First-principles data

crystal & space group & case & method & remark & result \\
\hline
Y2MnGa3 & #194 & (10-10) facet, thickness t = 4.8 Å & DFT-r2SCAN & - & spin polarisation near the Fermi level 18.96 %; largest local spin magnetic moment μ_spin 3.902 μB \\
FePd2Au & P4/mmm & (110) surface, 3.9 Å film & rMS-RPBEl & - & DOS near E_F (about ±0.2 eV) 0.623 states/eV per atom; spin polarisation near the Fermi level -39.44 %; largest local spin magnetic moment μ_spin 3.334 μB \\
YAu2Ga2 & I4/mmm & (100) surface, 4.0 Å film & DFT-PBEsol & - & DOS near E_F (about ±0.2 eV) 0.637 states/eV per atom \\
TiPt4S3Se7 & #156 & neutral antisite selenium on the platinum sublattice (site 1 of 4), supercell size: 45 atoms, reference: pure elements & MACE-MPA-0 (machine-learned potential) & doubtful: it includes the strain energy of another functional's geometry & E_form 1.89 eV \\
LaCu4Al8 & #12 & zinc replacing aluminum (14-fold site), 1 of 16 replaced & r2SCAN+D4+SOC & - & DOS near E_F (about ±0.4 eV) 0.241 states/eV per atom \\
IrSi & #14 & (100) facet, thickness t = 16.8 Å & MACE-MPA-0 (machine-learned potential) & - & surface energy 1.67 J/m² \\
Mg2Pd3Sn & #164 & (10-10) facet, thickness t = 7.8 Å & DFT-r2SCAN & - & average nearest-neighbor distance 2.647 Å; geometric slab thickness excluding atomic radii 6.362 Å; minimum interatomic distance 2.575 Å \\
Ca2Ru2O7 & I41/amd & Gd substituting for Ca, 1 in 8 & MACE-MPA-0 (machine-learned potential) & - & substitution energy E_sub -2.77 eV \\